WC gives Sn$_{3}$Pb$_{3}$Si$_{2}$ (space group P3m1, no. 156) (ε$_{biax}$ = +0.5% in the (0001) plane) a density of states within about 0.2 eV of the Fermi level of 0.222 states/eV per atom.
AM05 predicts that CrCu$_{5}$ (space group Cmmm, no. 65) (using the CrRh$_{5}$ cell parameters) has a density of states within about 0.2 eV of the Fermi level of 0.496 states/eV per atom, a spin polarisation near the Fermi level of -0.36 % and a largest spin moment on one atom of 3.419 μB.
DFT-HSE06 predicts that Rh$_{2}$CuAl (space group P4/mmm, no. 123) has a density of states within about 0.2 eV of the Fermi level of 0.600 states/eV per atom and a mean Fermi velocity of 4.337 10⁵ m/s.
DFT-PBEsol gives CdPbAs$_{2}$ (space group P$\bar{4}$m2, no. 115) (using the CdSnAs$_{2}$ cell parameters) a density of states within about 0.2 eV of the Fermi level of 0.133 states/eV per atom.
DFT-r2SCAN predicts that CuAlGe (space group F-43m) has a density of states within about 0.2 eV of the Fermi level of 0.173 states/eV per atom and a mean Fermi velocity of 7.430 10⁵ m/s.
DFT-PBEsol predicts that MoRh2Al (space group P4/mmm) has a density of states within about 0.2 eV of the Fermi level of 0.377 states/eV per atom, a mean Fermi velocity of 5.237 10⁵ m/s, a shear modulus (Hill average) of 143.5 GPa, a Young's modulus (Hill average) of 361.9 GPa, an elastic constant C11 of 478.6 GPa and an elastic constant C12 of 101.8 GPa.
DFT-HSE06 gives Ge$_{3}$Si$_{2}$C (space group P3m1, no. 156) (biaxially strained by +1% in the (10$\bar{1}$0) plane, cell otherwise fixed) a density of states within about 0.2 eV of the Fermi level of 0.042 states/eV per atom, an energy relative to the unstrained cell of 2.783 meV/atom and a mean in-plane stress, positive in tension of 2.415 GPa.
SCAN gives TiIrHgAl (space group F$\bar{4}$3m, no. 216) a density of states within about 0.2 eV of the Fermi level of 0.469 states/eV per atom and a mean Fermi velocity of 2.737 10⁵ m/s.
DFT-r2SCAN predicts that TaRuCoZn (space group F$\bar{4}$3m, no. 216) has a density of states within about 0.2 eV of the Fermi level of 0.129 states/eV per atom, a Drude plasma energy (mean over directions) of 1.523 eV and a resistivity times mean free path, ρλ (mean over directions) of 78.84 10⁻¹⁶ Ω m².
DFT-r2SCAN gives CaAg$_{2}$As$_{2}$ (space group I4/mmm, no. 139) a density of states within about 0.2 eV of the Fermi level of 0.370 states/eV per atom, a Drude plasma energy (mean over directions) of 3.772 eV, a Drude plasma energy (in the basal plane) of 3.418 eV, a Drude plasma energy (along c) of 4.395 eV, a resistivity times mean free path, ρλ (mean over directions) of 20.15 10⁻¹⁶ Ω m² and a resistivity times mean free path, ρλ (in the basal plane) of 25.36 10⁻¹⁶ Ω m².
HSE12s+SOC gives Ta$_{4}$V$_{2}$C$_{3}$ (space group P3m1, no. 156) a density of states within about 0.2 eV of the Fermi level of 0.136 states/eV per atom.
BLYP gives ZrTiPd (space group P4/nmm, no. 129) a density of states within about 0.2 eV of the Fermi level of 0.987 states/eV per atom.
vdW-DF-cx gives nickel diselenide (NiSe$_{2}$) (space group P$\bar{3}$m1, no. 164) a density of states within about 0.2 eV of the Fermi level of 0.507 states/eV per atom and a mean Fermi velocity of 4.954 10⁵ m/s.
DFT-PBEsol predicts that RbCoF6 (space group R-3m) has a density of states within about 0.2 eV of the Fermi level of 0.888 states/eV per atom, a spin polarisation near the Fermi level of -100 %, a shear modulus (Hill average) of 6.10 GPa, a Young's modulus (Hill average) of 16.19 GPa, an elastic constant C11 of 27.06 GPa and an elastic constant C12 of 12.20 GPa.
DFT (LDA) predicts that In$_{2}$B$_{3}$Sb$_{5}$ (space group R3m, no. 160) (remark: doubtful) has a density of states within about 0.2 eV of the Fermi level of 0.447 states/eV per atom.
DFT (LDA) predicts that TaPt (space group P4/nmm) has a density of states within about 0.2 eV of the Fermi level of 0.479 states/eV per atom and a mean Fermi velocity of 5.511 10⁵ m/s.